Simulation summary

monoclinic As2Ca6I3P (C2/m, no. 12) / r2SCAN+rVV10 / average partial charge on calcium by Bader partitioning: 1.45 e / average partial charge on arsenic by Bader partitioning: -2.03 e / average partial charge on phosphorus by Bader partitioning: -2.06 e / average partial charge on iodine by Bader partitioning: -0.86 e
orthorhombic I2Se2TiV (Imm2, no. 44) / r2SCAN+rVV10 / density of states effective mass for electrons: 7.0 m_e / effective density of states for electrons at T = 300 K: 4.7e+20 cm^-3 / energy offset of the next same-spin conduction band: 0.43 eV / energy of the opposite-spin conduction band minimum above the CBM: 0.34 eV / effective hole mass: 6.2 m_e / hole DOS effective mass: 4.9 m_e
monoclinic Al2Ni8Sb (C2/m, no. 12) / r2SCAN meta-GGA / Sb 5p orbital occupancy per atom: 3.6 / barycentre of the filled part of the Sb 5p band referenced to the Fermi energy: -5.27 eV
monoclinic O6Sr2WZn (P21/c, no. 14) / r2SCAN + spin-orbit coupling / valence-band spin-splitting energy: 0.00 meV / valence-band linear Rashba/Dresselhaus spin-splitting coefficient: 0.00 eV Å / spin splitting ΔCB: 0.00 meV / conduction-band spin-splitting coefficient α: 0.00 eV Å